Simulation summary

compound	system	theory	remark	result
dissociation of adsorbed Ru(CH3C(CH)CHC(CH2)CH3) into Ru* and CH3C(CH)CHC(CH2)CH3* on Ru(0001)	-	harmonic transition-state theory on r2SCAN+rVV10//rev-vdW-DF2	the same calculation in rev-vdW-DF2 missed its lab check on barriers	log10 of the forward rate constant in s⁻¹ at 200 °C 6.8; log10 of the forward rate constant in s⁻¹ at 300 °C 7.7; log10 of the forward rate constant in s⁻¹ at 400 °C 8.4; log10(k_rev/s⁻¹) at 300 °C, per site at unit coverages 3.8
*SiHF3 → *SiF3 + *H over Mo(111)	-	harmonic transition-state theory on r2SCAN+rVV10//rev-vdW-DF2	the same calculation in rev-vdW-DF2 missed its lab check on barriers; it probably has a faster way to split; no saddle was found on the path	log10 of the forward rate constant in s⁻¹ at 200 °C 11.8; log10 of the forward rate constant in s⁻¹ at 300 °C 12.1; log10 of the forward rate constant in s⁻¹ at 400 °C 12.3; log10(k_rev/s⁻¹) at 300 °C, per site at unit coverages -6.5; log10 of the reaction probability per incident gas molecule at 300 °C -0.1
the reaction Ir(C2H5)Cl2* → IrCl2* + C2H5* on Ir(111)	-	harmonic transition-state theory on rev-vdW-DF2	this method missed its lab check on barriers; only an estimate, as no saddle converged	log10 of the forward rate constant in s⁻¹ at 200 °C 8.7; log10 of the forward rate constant in s⁻¹ at 300 °C 9.3; log10 of the forward rate constant in s⁻¹ at 400 °C 9.8
Langmuir–Hinshelwood step RhCl(CO)2* + H* → Rh(CO)2* + HCl* on the (111) surface of Rh precovered with 6.0 H per nm²	1.01 nm² cell	harmonic transition-state theory on r2SCAN+rVV10//rev-vdW-DF2	the same calculation in rev-vdW-DF2 missed its lab check on clean surfaces' barriers; only an estimate, as no saddle converged; the slab's lower magnetic state isn't used; may be too fast, as any rise to the separated fragments isn't counted	log₁₀(k1/s⁻¹), forward step, per site with θ = 1 for each adsorbed reactant, T = 200 °C -6.2; log₁₀(k1/s⁻¹), forward step, per site with θ = 1 for each adsorbed reactant, T = 300 °C -2.4; log₁₀(k1/s⁻¹), forward step, per site with θ = 1 for each adsorbed reactant, T = 400 °C 0.2